Calculated properties

Q: What does PET-OMAD-S (machine-learned potential) give for ordered Sn0.5Ge0.5S2 [I-4, tetragonal] (+1.5% biaxial strain in the (100) plane)?
A: The frequency of the lowest Γ-point optical mode (negative values denote imaginary frequencies) is 72.16 cm⁻¹.

Q: What does HSE06 give for Sn3GaC3N [Pm, monoclinic]?
A: The frequency of the lowest Γ-point optical mode (negative values denote imaginary frequencies) is 103.0 cm⁻¹.

Q: What does PET-OMat-S+D3(BJ) (machine-learned potential) give for TaYO4 [C2/m, monoclinic]?
A: The frequency of the lowest Γ-point optical mode (negative values denote imaginary frequencies) is 47.71 cm⁻¹, the average lattice thermal conductivity at room temperature is 5.771 W m⁻¹ K⁻¹ and the direction-averaged lattice contribution to the thermal conductivity at room temperature with every element isotopically pure is 5.774 W m⁻¹ K⁻¹.

Q: What does GGA-PBEsol give for Al2SrSi2O8 [P-3, trigonal]?
A: The frequency of the lowest Γ-point optical mode (negative values denote imaginary frequencies) is 105.0 cm⁻¹, the average lattice thermal conductivity at room temperature is 6.045 W m⁻¹ K⁻¹, the κ_ph(300 K) perpendicular to the c axis is 6.830 W m⁻¹ K⁻¹, the phonon thermal conductivity along the c-axis at room temperature is 4.475 W m⁻¹ K⁻¹ and the direction-averaged lattice contribution to the thermal conductivity at room temperature with every element isotopically pure is 6.061 W m⁻¹ K⁻¹.

Q: What does optB88-vdW give for Hf2TiTe6 [R-3]?
A: The frequency of the lowest Γ-point optical mode (negative values denote imaginary frequencies) is 52.56 cm⁻¹.

Q: What does SevenNet-0 (machine-learned potential) give for PdSe2F [C2221]?
A: The frequency of the lowest Γ-point optical mode (negative values denote imaginary frequencies) is -64.21 cm⁻¹.

Q: What does MACE-MPA-0 (machine-learned potential) give for NbO2 [Pa-3]?
A: The frequency of the lowest Γ-point optical mode (negative values denote imaginary frequencies) is -93.50 cm⁻¹.

Q: What does r²SCAN give for CuTi4 [I4/m, tetragonal]?
A: The frequency of the lowest Γ-point optical mode (negative values denote imaginary frequencies) is 73.50 cm⁻¹.

Task: estimate the r²SCAN result for ordered Hg0.75Zn0.25Se0.25Te0.75 [Pmm2, orthorhombic] (+1.6% biaxial strain in the (001) plane).
Answer: frequency of the lowest Γ-point optical mode (negative values denote imaginary frequencies) 18.81 cm⁻¹

Q: What does LDA give for GaCl2Br [C2/m]?
A: The frequency of the lowest Γ-point optical mode (negative values denote imaginary frequencies) is 31.40 cm⁻¹.

Task: estimate the r²SCAN result for RuPt5 [Cmmm].
Answer: frequency of the lowest Γ-point optical mode (negative values denote imaginary frequencies) 97.25 cm⁻¹

Task: estimate the rVV10 result for ordered In0.5Ga0.5Br3 [C2, monoclinic].
Answer: frequency of the lowest Γ-point optical mode (negative values denote imaginary frequencies) 51.52 cm⁻¹

Q: What does GGA-PBEsol give for ordered LiMg0.5Hg0.5Bi [P-4m2, tetragonal]?
A: The frequency of the lowest Γ-point optical mode (negative values denote imaginary frequencies) is 20.19 cm⁻¹.

Task: estimate the r²SCAN result for WZrCrN3 [P3m1, trigonal].
Answer: frequency of the lowest Γ-point optical mode (negative values denote imaginary frequencies) 115.7 cm⁻¹

Task: estimate the GGA-PBEsol result for ZnY2O4 [Fd-3m].
Answer: frequency of the lowest Γ-point optical mode (negative values denote imaginary frequencies) 40.82 cm⁻¹, ε_∞ (isotropic average) 4.274, mean long-wavelength refractive index 2.067 and optical anisotropy Δn (n_e − n_o) 0.000

Q: What does r2SCAN+D3(BJ) give for AlSe [R3m, rhombohedral]?
A: The frequency of the lowest Γ-point optical mode (negative values denote imaginary frequencies) is 66.39 cm⁻¹, the average lattice thermal conductivity at room temperature is 25.68 W m⁻¹ K⁻¹, the κ_ph(300 K) perpendicular to the c axis is 37.55 W m⁻¹ K⁻¹, the phonon thermal conductivity along the c-axis at room temperature is 1.935 W m⁻¹ K⁻¹ and the direction-averaged lattice contribution to the thermal conductivity at room temperature with every element isotopically pure is 29.43 W m⁻¹ K⁻¹.

Q: What does GGA-PBEsol give for GaBiO3 [Cm, monoclinic] (at 9 GPa)?
A: The frequency of the lowest Γ-point optical mode (negative values denote imaginary frequencies) is 54.94 cm⁻¹, the ε_∞ (isotropic average) is 6.081 and the mean long-wavelength refractive index is 2.466.

Task: estimate the r²SCAN result for ordered LaYP0.5Sb0.5Bi [P2/m, monoclinic] (+2.4% biaxial strain in the (100) plane, other dimensions held).
Answer: frequency of the lowest Γ-point optical mode (negative values denote imaginary frequencies) 52.90 cm⁻¹

Q: What does GGA-PBEsol give for BiAgSrBa [F-43m, cubic] (at 6 GPa)?
A: The frequency of the lowest Γ-point optical mode (negative values denote imaginary frequencies) is 68.78 cm⁻¹.

Q: What does PBEsol+D3(BJ) give for Zn2CdSe3 [P3m1, trigonal] (at 1.5 GPa)?
A: The frequency of the lowest Γ-point optical mode (negative values denote imaginary frequencies) is 22.59 cm⁻¹.

Q: What does r2SCAN+rVV10 give for SnTiTe4 [P3m1, trigonal]?
A: The frequency of the lowest Γ-point optical mode (negative values denote imaginary frequencies) is 17.05 cm⁻¹.

Q: What does PET-OMAD-S (machine-learned potential) give for InRuZr2 [P4/mmm, tetragonal] (at 8 GPa)?
A: The frequency of the lowest Γ-point optical mode (negative values denote imaginary frequencies) is 104.8 cm⁻¹.

Q: What does MACE-MPA-0 (machine-learned potential) give for ordered Mg0.25Cd0.75Se0.25S0.25Te0.5 [Pm, monoclinic]?
A: The frequency of the lowest Γ-point optical mode (negative values denote imaginary frequencies) is 30.80 cm⁻¹.

Q: What does HSE06 give for NiAs-type CuSn (-1.2% biaxial strain in the (10-10) plane)?
A: The frequency of the lowest Γ-point optical mode (negative values denote imaginary frequencies) is 105.3 cm⁻¹.